DFT results

r²SCAN predicts that CaPdRhP2 (space group I-4m2) has a resistivity at 300 K of 29.4 μΩ cm.

HSE06 predicts that ScZr2HgN (space group P4/mmm, tetragonal) has a formation energy of -1.03 eV per atom.

r²SCAN predicts that CsPbBr3 (space group Cmcm, orthorhombic) (+3.6% (010) biaxial strain, out-of-plane dimension fixed) has a calculated smallest direct gap of 3.229 eV.

MACE-MPA-0 (machine-learned potential) gives NaBaSF (space group P4/nmm, tetragonal) (uniaxial strain ∥ [001]: +3.6%) an energy relative to the unstrained cell of 4.576 meV/atom and a uniaxial stress, positive in tension of 1.800 GPa.